DFT results

| crystal | symmetry | system | method | surface energy σ [J m-2] |
|---|---|---|---|---|
| BaP8 | P-1 | (001) surface, ending in P over P and BaP | r2SCAN meta-GGA | 0.54 |
| Na₃SbO₃ | I-43m | (100) surface plane, Na-terminated, with 2 Na beneath | r2SCAN meta-GGA | 0.29 |
| YCr₂SiC | Cmcm | (100) surface plane, YCr₂SiC-terminated, with YCr₂SiC beneath | r2SCAN meta-GGA | 2.06 |
| Ni2Si | P-62m | (10-10) surface, ending in Ni over Si, Ni and Ni2Si | r2SCAN meta-GGA | 2.29 |
| CaSnIrO₆ | P-31c | (0001) surface plane, terminated by half a layer of Ca, with 3 O beneath | r2SCAN meta-GGA | 0.83 |
| ScFe₆Ge₄ | R-3m | (10-11) surface plane, terminated by half a layer of Sc, with FeGe beneath | r2SCAN meta-GGA | 1.51 |
| ReFeP | Pnma | (210) surface plane, P-terminated, with Re beneath | r2SCAN meta-GGA | 2.41 |
| BaY₂Si₂O₇F₂ | P-1 | (10-3) surface plane, terminated by half a layer of O, with half a layer of O and F beneath | r2SCAN meta-GGA | 0.80 |
| Ca₄YIn₅ | P4/mmm | (110) surface plane, Ca₄YIn₅-terminated, with Ca₄YIn₅ beneath | r2SCAN meta-GGA | 0.74 |
| Cu₂MgSnTe₄ | I-42m | (001) surface plane, terminated by half a layer of Cu, with 2 Te beneath | r2SCAN+rVV10 | 0.41 |
| Ti₃Fe₂Ga₃ | P-62m | (10-10) surface plane, terminated by half a layer of TiGa, with Ga beneath | r2SCAN meta-GGA | 1.60 |
| BaYAgSe₂S | Cmcm | (130) surface plane, Ag-terminated, with BaS beneath | r2SCAN+rVV10 | 0.62 |
| ilmenite TiSnO₃ | - | (0001) surface plane, Sn-terminated, with 3 O beneath | r2SCAN+rVV10 | 0.14 |
| zirconium trisulfide | P2₁/m | (101) surface plane, S-terminated, with S and ZrS beneath | r2SCAN+rVV10 | 0.41 |
| Y₂Ge₃ | Immm | (011) surface plane, terminated by half a layer of Ge, with Y beneath | r2SCAN meta-GGA | 0.83 |
| Y2PtS | Cmcm | (001) surface, ending in Y2PtS over Y2PtS | r2SCAN meta-GGA | 1.33 |
| beta-dicalcium silicate | P2₁/c | (010) surface plane, terminated by half a layer of Ca₂O₂, with CaO₂, Si, 2 O, Si, CaO₂ and Ca₂O₂ beneath | r2SCAN meta-GGA | 1.01 |
| La₃AuSiS₇ | P6₃ | (10-10) surface plane, S-terminated, with S and La beneath | r2SCAN meta-GGA | 0.63 |
| SrSn₃Se₄ | Cmmm | (010) surface plane, terminated by half a layer of Sn₂Se₂, with SrSnSe₂ beneath | r2SCAN+rVV10 | 0.39 |
| SrCaSe₂ | R-3m | (21-34) surface plane, SrCaSe₂-terminated, with SrCaSe₂ beneath | r2SCAN+rVV10 | 0.79 |
| Mn2SnS4 | Cmmm | (010) surface, ending in half a plane of SnS2 over Mn2S2 | r2SCAN meta-GGA | 0.40 |
| Ca2(Se2O5)(SeO3) | P-1 | (001) surface, ending in O over SeO | r2SCAN meta-GGA | 0.37 |
| YPdGa | Pnma | (100) surface plane, Y-terminated, with Ga beneath | r2SCAN meta-GGA | 1.43 |
| Mg₂AuAlSe₄ | I-42m | (001) surface plane, terminated by half a layer of Mg, with 2 Se beneath | r2SCAN+rVV10 | 0.61 |